Computed values

With PET-OMAD-S (machine-learned potential), we obtain for GaInAg2S4 [#82] (external pressure of 2 GPa) an atomic volume of 21.8 Å^3/atom.

Calculations on Cr3HfBa4O12 [#65] with PBE+U yield a formation energy from the elements of -2.84 eV/atom.

Calculations on TaMoS2Se2 [P3m1] (at 4.5 GPa) with PBE+D3(BJ) yield an atomic volume of 18.0 Å^3/atom.

Calculations on CaHfPt2 [Amm2] with DFT-LDA yield a density of 13.31 g cm⁻³, an average nearest-neighbor distance of 2.735 Å, a cell parameter a of 4.456 Å, a unit cell dimension b of 3.380 Å, a c of 10.08 Å and a mean Ca-site bond distance (CN = 5) of 2.822 Å.